Computed values

Crystal & Symmetry & Case & Theory & Remark & Isotropic hf interaction constant a of ⁶⁹Ga [MHz] & Anisotropic part (A∥ − a$_{iso}$)/2 of the ⁶⁹Ga hyperfine interaction [MHz] \\
\hline
wurtzite GaN & P6$_3$mc & point defect Fe$_{\mathrm{Ga}}$, charge -1, spin 2, about Cs symmetry, nucleus: Ga with 4 N at 1.91 to 1.96 Å, 3.17 Å from the atom with the most spin, mean of 2 alike & HSE06 & the isotropic part lacks core polarization & 10.5 & 0.67 \\